Calculations on nitrogen on the oxygen site (N_O) in sinoite (Si₂N₂O) (charge 0, spin 1/2, about Cs symmetry, nucleus: N with 3 Si at 1.72 to 1.73 Å, 2.76 Å from the atom with the most spin, mean of 2 alike) with r2SCAN on HSE06 geometries yield a quadrupole coupling eQVzz/h of ¹⁴N of -1.89 MHz and a net spin on the atom (in its Voronoi cell) of 0.036 electrons.
Calculations on a tantalum interstitial (Taᵢ) in beta-Si₃N₄ (space group P6₃/m) (charge +3, spin 1, about S6 symmetry, nucleus: N with 3 Si at 1.69 to 1.74 Å, 4.47 Å from the atom with the most spin, mean of 6 alike) with r2SCAN on HSE06 geometries yield a quadrupole coupling eQVzz/h of ¹⁴N of -2.37 MHz and a net spin on the atom (in its Voronoi cell) of 0.004 electrons.
Calculations on N on O's site in rutile GeO2 (space group P42/mnm) (charge +2, spin 1/2, about C1 symmetry, nucleus: N with 1 O at 1.41 Å and 2 Ge at 1.86 to 2.04 Å, part of the defect and with the most spin) with r2SCAN on HSE06 geometries (remark: this charge is never the stable one) yield a quadrupole coupling eQVzz/h of ¹⁴N of -5.04 MHz and a net spin on the atom (in its Voronoi cell) of 0.764 electrons.
With r2SCAN on HSE06 geometries, we obtain for N on As's site next to a vacancy of As in zinc-blende GaAs (space group F-43m) (charge 0, spin 1/2, about C1 symmetry, nucleus: N with 4 Ga at 2.04 to 2.07 Å, part of the defect, 2.07 Å from the atom with the most spin) (remark: this charge is never the stable one) a quadrupole coupling eQVzz/h of ¹⁴N of -0.49 MHz and a net spin on the atom (in its Voronoi cell) of 0.079 electrons.
With PBEsol on HSE06 geometries, we obtain for N on O's site next to interstitial H in wurtzite ZnO (space group P63mc) (charge +1, spin 1/2, about Cs symmetry, nucleus: N with 1 H at 1.03 Å and 3 Zn at 1.98 to 2.30 Å, part of the defect and with the most spin) (remark: the sign means little, as η is near 1) a quadrupole coupling eQVzz/h of ¹⁴N of 2.42 MHz.
Calculations on the hydrogen-hydrogen pair (Hᵢ–Hᵢ) in h-BN (space group P6₃/mmc) (at the measured lattice, charge -1, spin 1/2, about C2h symmetry, nucleus: N with 3 B at 1.44 to 1.45 Å, 3.49 Å from the atom with the most spin, mean of 2 alike) with r2SCAN on HSE06 geometries (remark: this charge is never the stable one) yield a quadrupole coupling eQVzz/h of ¹⁴N of -0.05 MHz and a net spin on the atom (in its Voronoi cell) of 0.004 electrons.
With DFT-HSE06, we obtain for N on O's site next to interstitial F in alpha-quartz SiO2 (space group P3221) (charge +1, spin 1/2, about C1 symmetry, nucleus: N with 1 F at 1.33 Å and 2 Si at 1.84 to 1.85 Å, part of the defect and with the most spin) (remark: the sign means little, as η is near 1) a quadrupole coupling eQVzz/h of ¹⁴N of 6.08 MHz and a field-gradient asymmetry η of 0.94.
Calculations on As on Al's site in wurtzite AlN (space group P63mc) (charge -3, spin 1/2, about C1 symmetry, nucleus: N with 4 Al at 1.81 to 2.04 Å, 2.42 Å from the atom with the most spin) with r2SCAN on HSE06 geometries (remark: this charge is never the stable one) yield a quadrupole coupling eQVzz/h of ¹⁴N of 0.31 MHz and a net spin on the atom (in its Voronoi cell) of 0.040 electrons.
Calculations on nitrogen-site fluorine (F_N) in wurtzite GaN (space group P6₃mc) (charge +1, spin 1/2, about Cs symmetry, nucleus: N with 4 Ga at 1.90 to 1.98 Å, 3.29 Å from the atom with the most spin) with r2SCAN on HSE06 geometries (remark: this charge is never the stable one) yield a quadrupole coupling eQVzz/h of ¹⁴N of 0.47 MHz and a net spin on the atom (in its Voronoi cell) of 0.015 electrons.
With PBEsol on HSE06 geometries, we obtain for the nitrogen-nitrogen pair (N_O–N_O) in sapphire (Al₂O₃) (charge +1, spin 1/2, about C1 symmetry, nucleus: N with 1 N at 1.42 Å and 3 Al at 1.86 to 2.01 Å, part of the defect, 1.42 Å from the atom with the most spin) (remark: the sign means little, as η is near 1) a quadrupole coupling eQVzz/h of ¹⁴N of -4.88 MHz.
With r2SCAN on HSE06 geometries, we obtain for N on O's site next to interstitial H in bixbyite In2O3 (space group Ia-3) (charge +1, spin 1/2, about C1 symmetry, nucleus: N with 4 In at 2.15 to 2.55 Å, part of the defect and with the most spin) (remark: this charge is never the stable one) a quadrupole coupling eQVzz/h of ¹⁴N of 4.73 MHz and a net spin on the atom (in its Voronoi cell) of 0.821 electrons.
Calculations on the nitrogen-arsenic pair (N_C–As_Si) in 4H-SiC (space group P6₃mc) (4H polytype, charge +1, spin 1/2, on the hexagonal site of C and the quasi-cubic site of Si, about Cs symmetry, nucleus: N with 3 Si at 1.80 to 1.81 Å, part of the defect, 2.39 Å from the atom with the most spin) with r2SCAN on HSE06 geometries yield a quadrupole coupling eQVzz/h of ¹⁴N of -0.89 MHz and a net spin on the atom (in its Voronoi cell) of 0.246 electrons.